Computed values

When the gas-phase dissociation CuCp(CO)⁻ → Cu(CO) + Cp⁻ is calculated with ωB97M-V//ωB97X-D3(BJ) (remark: not checked against measurements; the ion is at best metastable), the ΔE_diss(0 K) is 1.88 eV.
When the gas-phase reaction AgCl(vtms) → AgCl + SiMe3(vinyl) (vtms: vinyltrimethylsilane) is calculated with ωB97M-V//PBE0-D3(BJ) (remark: not checked against measurements), the bond-breaking enthalpy at 298 K is 118.4 kJ/mol, the ΔGr at 298 K and 1 bar is 73 kJ/mol, the ΔGr at 500 K and 1 bar is 40 kJ/mol and the ΔGr at 700 K and 1 bar is 7 kJ/mol.
We ran GGA-PBEsol on h-BN-like GaN with 16.7% Lu substitution on the cation sublattice, layers constrained to be planar (film constrained in plane to the (0001) net of the wurtzite phase, equibiaxial strain -3%, alloy modeled by one Ga40Lu8N48 SQS) (remark: not checked against measurements) and found that its energy relative to the wurtzite film is 544.9 meV per formula unit.
When an isolated pair of neutral V and Ni atoms (lowest electronic state found, relative to the separate atoms) is calculated with scalar-relativistic LDA (remark: not checked against measurements), the pair potential V(r) at r = 1.1 Å is 31.98 eV, the pair potential V(r) at r = 1.2 Å is 16.61 eV, the pair potential V(r) at r = 1.3 Å is 7.659 eV, the pair potential V(r) at r = 1.4 Å is 2.521 eV, the pair potential V(r) at r = 1.5 Å is -0.439 eV and the pair potential V(r) at r = 1.6 Å is -2.142 eV.
We ran r²SCAN on an In atom (neighbours O at 2.05, 2.06, 2.13, 2.14 and 2.20 Å; nearest metal In at 3.20 Å; 2.44 Å from the defect) at interstitial H (charge +1; as a hydroxyl; nearest metals Ga at 2.3 Å, In at 2.4 Å, Ga at 2.5 Å, Ga at 2.8 Å and In at 3.0 Å) in a-InGaZnO (In:Ga:Zn = 2:1:1) (remark: not checked against measurements; a learned potential made the glass; without the cell's charged background, about 0.2 eV higher per unit of positive charge; with the core hole its sign may differ) and found that its ΔEB(In 1s, initial state) with respect to the pristine-film In average is -0.17 eV and its initial-state ΔBE(In 1s) vs. the same atom without the defect is 0.56 eV.
We ran r2SCAN+rVV10 on Mg-doped wurtzite ZnO with Mg on 25% of cation sites, filling adjacent (0001) planes one after another (Zn36Mg12O48 supercell, zero stress) (remark: not checked against measurements) and found that its basal-plane static dielectric constant at fixed strain is 7.77 and its low-frequency dielectric constant for E ∥ c, clamped cell is 8.32.
When an O atom (bonded to 1 In and 3 Zn; 2.93 Å from the defect) (the higher in coupling of 2 such) at an O vacancy holding one H (charge -1; as H on metal; the missing O was bonded to 1 In and 3 Zn; nearest metals In at 1.9 Å, Zn at 1.9 Å, Zn at 2.3 Å, Zn at 2.4 Å and Zn at 3.6 Å) in indium zinc oxide (amorphous, 1 In per 2 Zn) is calculated with r²SCAN (remark: such values missed their lab check; a learned potential made the glass; it may ionize in a larger cell; metals trap two of the electrons, and in HSE06 such forms are almost never as stable as charge +1), the NQCC C_Q for ¹⁷O is 2.36 MHz and the EFG tensor asymmetry is 0.70.
We ran r²SCAN on a Zn atom (bonded to 5 O; 2.81 Å from the defect) at an O vacancy holding two H (charge 0; as two H on metals; the missing O was bonded to 3 In and 1 Zn; nearest metals Zn at 1.9 Å, In at 2.2 Å, In at 2.2 Å, In at 2.3 Å and Zn at 3.0 Å) in a-InGaZnO4 (remark: not checked against measurements; a learned potential made the glass; with the core hole its sign may differ) and found that its ΔEB(Zn 1s, initial state) with respect to the pristine-film Zn average is 0.12 eV and its initial-state ΔBE(Zn 1s) vs. the same atom without the defect is 0.10 eV.
We ran RPBE//r2SCAN+rVV10 on initially bare a-HfO2 after replacement of 5.0 O/nm² with Br (2 Br per O replaced) (simulation cell with a 1.20 nm² cross-section parallel to the surface) (remark: a rebuilt layer, which a real surface needn't reach; one patch of a glass that a learned potential made) and found that its shift of the vacuum level from the unmodified surface, relative to the potential deep in the slab is 1.13 eV.
We ran r2SCAN+rVV10 on the reaction Sc(HCOO)* + HCOOH(g) → Sc(HCOO)2* + H* (on O) at a top Sc atom (originally bonded to 5 O) on bare bixbyite Sc2O3(111) (1.67 nm² cell) (remark: not checked against measurements; a state may be metastable) and found that its ligand uptake energy (negative = exothermic) is -1.45 eV.
When the reaction Ga(CH3)3(g) + H* → Ga(CH3)2* + CH4(g) (exchange with a surface group; the molecule's C atom bonds to the surface group's H atom, and the rest of the molecule stays on the surface) at a surface N atom on AlN(000-1):H (H adatoms at 0.75 per surface atom, 1.00 nm² cell) is calculated with transition-state theory on RPBE//r2SCAN+rVV10 (remark: not checked against measurements), the log10 of the reaction rate per free site in s⁻¹ from the gas at 1 Torr and 1100 °C is -3.5, the log10 of the reaction rate per free site in s⁻¹ from the gas at 1 Torr and 1350 °C is -2.8 and the log10 of the reaction rate per free site in s⁻¹ from the gas at 1 Torr and 1600 °C is -2.4.
We ran CCSD(T)//ωB97X-D3(BJ) on the gas-phase dissociative ionization e⁻ + RuH(CO) → RuH⁺ + CO + 2 e⁻ (remark: not checked against measurements; a large triples correction; a ground state's spin is unsure) and found that its thermochemical threshold Eth(0 K) is 10.32 eV.
When adsorbed CH3CC on Ru(10-11) is calculated with rev-vdW-DF2 (remark: this method missed its lab check), the formation energy relative to CH4(g) and H2(g) is 1.81 eV.
We ran LDA on ZrO2:Y (Pca2₁, 6.25% cation-site substitution, 1.56% of O sites vacant for charge balance) (ε_biax = -2%, (111) film, one Zr30Y2O63 SQS, monodomain, axes: 1 long, 3 along P (P = 0 in fluorite)) (remark: not checked against measurements) and found that its e33 is -2.36 C m⁻², its e31 is -0.27 C m⁻², its e32 is -1.94 C m⁻², its e15 is 0.02 C m⁻² and its e24 is 0.87 C m⁻².
We ran GGA-PBEsol on a Pd_{C} center in C (Fd-3m) (in the q = +2 charge state) (remark: from a small supercell, whose images affect the defect strongly) and found that its Pd–C interatomic distance (4 closest C neighbours) is 1.84 Å and its stretching force constant between palladium and each of its 4 nearest carbon atoms is 25.5 eV/Å².
We ran r2SCAN+rVV10//rev-vdW-DF2 on SiF3CH3/NiSi2(111) (Si-terminated) (remark: the same calculation in rev-vdW-DF2 missed its lab check on binding energies) and found that its Gibbs adsorption energy within the harmonic approximation at 200 °C and 10 Pa is 0.83 eV, its Gibbs adsorption energy within the harmonic approximation at 300 °C and 10 Pa is 1.05 eV and its Gibbs adsorption energy within the harmonic approximation at 400 °C and 10 Pa is 1.27 eV.